r2SCAN meta-GGA gives Sr$_{5}$CaAg$_{6}$ (Immm, #71) a width of the hyperbolic frequency range of 0.00 eV and a mean interband ε″ (800–2500 nm) of 3.8.
r2SCAN meta-GGA gives Ca2Ag3Zn (Cm) a width of the hyperbolic frequency range of 0.00 eV and a mean interband ε″ (800–2500 nm) of 31.
r2SCAN meta-GGA gives CaZrRh (P4/nmm, #129) a width of the hyperbolic frequency range of 0.05 eV and a mean interband ε″ (800–2500 nm) of 20.
r2SCAN meta-GGA predicts that HfAuZn (P-6m2) has a width of the hyperbolic frequency range of 0.00 eV and a mean interband ε″ (800–2500 nm) of 25.
r2SCAN meta-GGA gives Ca$_{2}$YPt$_{3}$ (Cmmm, #65) a width of the hyperbolic frequency range of 0.00 eV and a mean interband ε″ (800–2500 nm) of 23.
r2SCAN meta-GGA predicts that Au$_{5}$Bi$_{4}$ (I4/mmm, #139) has a width of the hyperbolic frequency range of 0.00 eV and a mean interband ε″ (800–2500 nm) of 51.
r2SCAN meta-GGA predicts that Sr$_{2}$Au$_{3}$Zn (Fmmm, #69) has a width of the hyperbolic frequency range of 0.00 eV and a mean interband ε″ (800–2500 nm) of 12.
r2SCAN meta-GGA predicts that LaY$_{3}$Al$_{2}$ (Pmc2$_{1}$, #26) has a width of the hyperbolic frequency range of 0.00 eV and a mean interband ε″ (800–2500 nm) of 40.
r2SCAN meta-GGA predicts that La$_{3}$YNi$_{4}$ (Pmm2, #25) has a width of the hyperbolic frequency range of 0.00 eV and a mean interband ε″ (800–2500 nm) of 32.
r2SCAN meta-GGA gives La$_{6}$In$_{5}$Sn (Immm, #71) a width of the hyperbolic frequency range of 0.00 eV and a mean interband ε″ (800–2500 nm) of 42.
r2SCAN meta-GGA gives Y4Ni3Cu (Pmm2) a width of the hyperbolic frequency range of 0.00 eV and a mean interband ε″ (800–2500 nm) of 36.
r2SCAN meta-GGA gives Ba$_{2}$Zn$_{3}$Ga$_{4}$Ge (P-4m2, #115) a width of the hyperbolic frequency range of 0.00 eV and a mean interband ε″ (800–2500 nm) of 36.
r2SCAN meta-GGA gives Mg4In2Ga (Cmcm) a width of the hyperbolic frequency range of 0.00 eV and a mean interband ε″ (800–2500 nm) of 62.
r2SCAN meta-GGA gives Zr$_{3}$RuCu$_{2}$ (P-3m1, #164) a width of the hyperbolic frequency range of 0.00 eV and a mean interband ε″ (800–2500 nm) of 43.
r2SCAN meta-GGA predicts that Y$_{6}$Se$_{5}$S (C2/m, #12) has a width of the hyperbolic frequency range of 0.00 eV and a mean interband ε″ (800–2500 nm) of 45.
r2SCAN meta-GGA predicts that Ca2Ag5Zn5 (Pmmm) has a width of the hyperbolic frequency range of 0.00 eV and a mean interband ε″ (800–2500 nm) of 29.